DFT results

Calculations on O$_4$TaV (Cmmm) with GGA-PBE yield a formation energy from the elements of -2.6 eV/atom.